At the RPBE//r2SCAN+rVV10 level, the reaction Al* + 3 F* + Hacnac(g) → Al vacancy + AlF2(acnac)(g) + HF(g) (acnac = 4-iminopent-2-en-2-olate) at a top Al atom (originally bonded to 3 F and 3 O) on fluorinated (0001)-oriented alpha-phase Al2O3, fluorine areal density 10.2×10¹⁴ cm⁻² (reconstructed surface, 1.37 nm² cell) (remark: r2SCAN+rVV10 missed its lab check on which materials etch; the surface has many rebuilt forms, and lower ones may exist) shows an overall reaction energy per atom removed of 1.99 eV.
At the hybrid DFT (HSE06) level, Li_Ce in ceria (CeO2) shows a distance from the Li atom to its nearest neighbour, O (charge +3) of 1.94 Å, a displacement of the Li atom from the lattice site (charge +3) of 0.82 Å, a distance from the Li atom to its nearest neighbour, O (charge +1) of 1.98 Å, a displacement of the Li atom from the lattice site (charge +1) of 0.80 Å, a distance from the Li atom to its nearest neighbour, O (charge 0) of 1.99 Å and a displacement of the Li atom from the lattice site (charge 0) of 0.58 Å.
According to G0W0@ωB97X-D3(BJ)//ωB97X-D3(BJ), gaseous RhCp(C2H4) (name: (cyclopentadienyl)(ethylene)rhodium) (remark: not checked against measurements) has a binding energy of occupied level 1 (counted from the highest, with levels of like energy grouped) of 6.9 eV, a binding energy of occupied level 2 (counted from the highest, with levels of like energy grouped) of 7.8 eV, a binding energy of occupied level 3 (counted from the highest, with levels of like energy grouped) of 8.4 eV, a binding energy of occupied level 4 (counted from the highest, with levels of like energy grouped) of 8.6 eV, a binding energy of occupied level 5 (counted from the highest, with levels of like energy grouped) of 9.4 eV and a binding energy of occupied level 6 (counted from the highest, with levels of like energy grouped) of 10.2 eV.
At the rev-vdW-DF2 level, Ta(CH3O)4* decomposition to Ta(CH3O)3* and CH3O* over the N-terminated (10-11) facet of epsilon-TaN (remark: this method missed its lab check) shows an activation barrier from the adsorbed reactant of 0.67 eV.
At the r2SCAN ΔSCF on r2SCAN+rVV10 geometries level, a surface W atom (bonded to 10 W, and to C of the adsorbate; level with the adsorbate-free surface's top heavy atom; one of 2 alike) beside the adsorbed product of the step AlMe2* → AlMe* + Me* (earlier: AlMe3 monomer dissociates at its bond to Me) on adsorbate-free W (110) facet (adsorbed at a surface density of 0.88 × 10¹⁴ per cm²) (remark: its lab check passed, but had no case like this; the product may have lower forms) shows a core-level W 4f7/2 binding energy (from the Fermi level, calibrated to one measured line) of 31.18 eV, a core-level W 4f7/2 binding-energy shift (relative to the substrate's own line) of -0.21 eV, an initial-state part of the W 4f7/2 shift (relative to the substrate's own line) of -0.09 eV and a final-state (screening) part of the W 4f7/2 shift (relative to the substrate's own line) of -0.12 eV.
According to rev-vdW-DF2, the band of the O-H stretch of OH bonded to Si (one mode per cell) at the reacting site before the step B-O-H* + Hf(NMe2)4 → B-O-Hf(NMe2)3* + HNMe2 (earlier: BCl3 binds at O-H and loses Cl as HCl, then H2O replaces the grafted group's Cl with OH, releasing HCl (twice)) on α-cristobalite SiO2(101) slab bearing 4.9 single silanols (≡Si-OH) per square nanometer of surface (cell covering 1.6 square nanometres) (remark: not checked against measurements) has an infrared intensity (per cell, field normal to the surface) of 18 km/mol.
According to DFT (r2SCAN), ZnTe (space group F-43m) (in tension along [111], other stresses relaxed) (remark: on a k-mesh that may miss the band edges) has a computed band gap (at 0% tensile strain) of 1.78 eV, a computed band gap (at 1% tensile strain) of 1.72 eV, a computed band gap (at 2.5% tensile strain) of 1.62 eV, a computed band gap (at 5% tensile strain) of 1.44 eV, a computed band gap (at 7.5% tensile strain) of 1.25 eV and a computed band gap (at 10% tensile strain) of 1.08 eV.
At the HSE06 ΔSCF on r2SCAN+rVV10 geometries level, a surface O atom (bonded to 2 La, and to W of the adsorbate; 0.2 Å above the adsorbate-free surface's top heavy atom) beside the adsorbed product of the step O-H* + WF6 → O-WF5* + HF on hydroxylated (0001) slab of hexagonal La2O3 (OH coverage: 10.0 nm⁻²) (adsorbed at a surface density of 0.83 × 10¹⁴ per cm²) (remark: its lab check passed, but had no case like this; one of several forms of this termination; the surface is metastable, as it has a lower form; the product may have lower forms; a little less sure, as it converged slowly) shows a core-level O 1s binding energy (from the vacuum level of the adsorbate-free surface, calibrated to one measured line) of 533.95 eV.
At the r2SCAN+rVV10//rev-vdW-DF2 level, the surface step Si2H6* + I* → SiH3SiH2* + HI* on the Si-terminated NbSi2(10-12) surface carrying 5.2 preadsorbed I per nm² (1.53 nm² of surface per periodic cell) (remark: the same calculation in rev-vdW-DF2 missed its lab check on clean surfaces' barriers; the layer rearranges into a higher form than its reference, and a lower one may exist; the barrier may be too high, as the path starts above the reactants' lowest state) shows a reverse activation barrier from the separately adsorbed products of 2.98 eV.
According to DFT (r2SCAN), Mo diffusing by the vacancy mechanism in hexagonal NbB2 (space group P6/mmm) (occupying the Nb lattice site, associated with a missing Nb atom) (remark: not checked against measurements; the ideal crystal is unstable in this method) has a solute-vacancy binding energy (positive if they attract) of 0.06 eV.
At the r2SCAN+rVV10//rev-vdW-DF2 level, the dissociation of adsorbed HCOOH into adsorbed HCO and adsorbed OH on Mo(110) bearing 2.3 acetylacetonate ligands per nm² (1.75 nm² cell, acac: acetylacetonate) (remark: the same calculation in rev-vdW-DF2 missed its lab check on clean surfaces' barriers; the layer has a lower arrangement that the search missed; the clean surface's cell may differ in width) shows an energy of the transition state less that on the clean surface, both relative to the gas of 0.85 eV.
At the RPBE on r2SCAN+rVV10 geometries level, (001)-oriented polar orthorhombic Hf0.5Zr0.5O2 (space group Pca2_1) between short-circuited tantalum-terminated TaN(111) electrodes (8 cation planes thick, ordered alloy, rock-salt TaN strained to fit the film, abrupt single-domain model, polarization counted from cubic fluorite, with 1/2 H added for each outermost cation at its top interface) (remark: not checked against measurements; an electrode reconstructed; such voltages were far off in lab checks, mostly with the wrong sign) shows a built-in voltage (top electron barrier minus bottom, at zero displacement field) of -0.40 V.
At the DFT (r2SCAN) level, an O atom (neighbours Zn at 2.03 Å (which has 4 O), In at 2.09 Å (4 O), In at 2.11 Å (5 O); 2.53 Å from the defect) at an O vacancy holding one H (charge +1; as H on metal; the missing O was bonded to 2 In and 1 Zn; nearest metals Zn at 1.8 Å, In at 2.0 Å, In at 2.3 Å, In at 3.2 Å and Zn at 3.5 Å) in amorphous In-Zn oxide (In:Zn = 1:2) (remark: not checked against measurements; a learned potential made the glass; without the cell's charged background, about 0.2 eV higher per unit of positive charge; with the core hole its sign may differ) shows an initial-state O 1s binding-energy shift (relative to its element's mean in the defect-free film) of 0.43 eV and an initial-state O 1s binding-energy shift (relative to the same atom without the defect) of 0.58 eV.
At the DFT (r2SCAN) level, an extra Rh atom in amorphous Hf2Si2O5N2 (charge +1, mean over cells) (remark: a learned potential made the glass) shows a Bader charge of Rh (at the start of migration) of 0.45 e, a net spin moment (at the start of migration) of 0.0 μB, a distance from Rh to its nearest atom (at the start of migration) of 2.05 Å and a strain energy of the glass (at the start of migration) of 1.78 eV.
At the binary-encounter-Bethe (BEB) theory on G0W0 levels//ωB97X-D3(BJ) level, gaseous Sn(nBu)Cl2 (name: butyldichlorotin) (remark: not checked against measurements) shows a total electron-impact ionization cross section at 70 eV of 22.9 Å², a total electron-impact ionization cross section at 100 eV of 21.8 Å², a total electron-impact ionization cross section at 200 eV of 16.6 Å², a total electron-impact ionization cross section at 500 eV of 9.48 Å² and a total electron-impact ionization cross section at 1000 eV of 5.67 Å².
According to DFT (r2SCAN), ZnO, layered hexagonal, buckling suppressed by constraint, cation-site dopants Na (4.17%) and B (4.17%) (fully relaxed, single Zn44Na2B2O48 SQS) (remark: not checked against measurements) has an energy relative to the wurtzite phase of 130.6 meV per formula unit.